Computed values

Calculations on a surface Ta atom (bonded to 10 Ta, and to 2 F and S of the adsorbate; 0.1 Å above the adsorbate-free surface's top heavy atom) beside reacted SF6 (split into FS (on Ta) and 5 × F (on Ta)) on uncovered (110) face of tantalum (surface coverage 0.81 nm⁻²) with PBEsol ΔSCF on r2SCAN+rVV10 geometries (remark: its lab check passed, but had no case like this; other products may be lower) yield a core-level Ta 4f7/2 binding energy (from the Fermi level, calibrated to one measured line) of 22.68 eV and a core-level Ta 4f7/2 binding-energy shift (relative to the substrate's own line) of 1.12 eV.